Simulation summary

Crystal, Symmetry, Functional, Result
ZnAl2Te3Se, P1, r²SCAN with spin–orbit coupling, "intrinsic conductivity per unit relaxation time (σ/τ) along the best-conducting principal axis at T = 900 K 6.3e-05 ×10¹⁸ per Ω m s; relaxation-time-normalized conductivity at 900 K (undoped, second-highest principal value) 4e-05 ×10¹⁸ per Ω m s; smallest principal value of intrinsic σ/τ at 900 K 2.4e-05 ×10¹⁸ per Ω m s"
YRhSi, Pnma, r2SCAN, ρa(300 K) 78 μΩ·cm; ρ (I ∥ b) at 300 K 36 μΩ·cm; ρ (I ∥ c) at 300 K 57 μΩ·cm